Calculated properties

Formula & Space group & Method & Calculated bandgap energy [eV] \\
\hline
Sb$_8$S$_3$ & R$\bar{3}$m & HSE06 & 0.00 \\
LaBi3O4Cl4 & Amm2 & HSE06 & 3.66 \\
Sc4GeTe2Se & P2/m & HSE06 & 0.00 \\
FrAgF$_3$ & I4/mcm & HSE06 & 2.12 \\
Hf$_2$Co$_2$Zn$_3$ & C2/m & r2SCAN & 0.00 \\
Sc$_4$COS$_2$ & P2/m & HSE06 & 0.00 \\
CsKBa$_2$I$_6$ & R3 & r2SCAN+rVV10 & 4.53 \\
CuAuIn$_2$S$_4$ & Fmm2 & HSE06 & 1.75 \\
RbZrCl$_5$ & C2/c & r2SCAN+rVV10 & 3.31 \\
Rb$_2$ScSi$_4$O$_{10}$F & I4/m & HSE06 & 6.61 \\
Al2Se2S & Imm2 & r2SCAN+rVV10 & 2.61 \\
hexagonal lithium potassium sulfate & - & HSE06 & 7.28 \\
KPbTiCl$_6$ & Cc & r2SCAN+U+rVV10 & 1.78 \\
TcI$_3$Br & P2$_1$/m & HSE06 & 1.14 \\
La$_2$InAlO$_6$ & P2$_1$/c & HSE06 & 5.73 \\
Pb2WF8 & P-1 & HSE06 & 2.23 \\
NbVMo & I4mm & r2SCAN & 0.00 \\
PuKCs2Cl6 & P2_1/c & HSE06 & 3.77 \\
ZnInSb & Pnma & HSE06 & 0.00 \\
C14H12Br2HgN2O4 & C2/c & HSE06 & 4.35 \\
C$_{24}$H$_{24}$N$_2$O$_{12}$ & P$\bar{1}$ & HSE06 & 2.15 \\
SrYSi$_3$ & Cmcm & r2SCAN & 0.00 \\
AgNi$_2$IrO$_6$ & R3 & r2SCAN+U & 0.00 \\
Ba$_2$ZnF$_6$ & Cmce & r2SCAN & 5.77 \\
C$_{17}$H$_{12}$F$_{12}$N$_{12}$ & I$\bar{4}$ & r2SCAN+rVV10 & 5.21 \\
CBr$_3$F (tribromofluoromethane) & Pnma & r2SCAN+rVV10 & 3.58 \\
Rb$_2$Cu$_2$PdBr$_6$ & C2/m & r2SCAN+rVV10 & 0.66 \\
AlP2O6F & C2/c & r2SCAN & 6.54 \\
Ba$_3$As$_4$P & Pnma & HSE06 & 0.00 \\
2H delafossite copper indium oxide & - & HSE06 & 1.68 \\
Cr$_2$SiO$_4$ (chromium(II) orthosilicate) & Fddd & GW (G0W0@r2SCAN) & 4.01 \\
CaCoGa2 & Cmcm & r2SCAN & 0.00 \\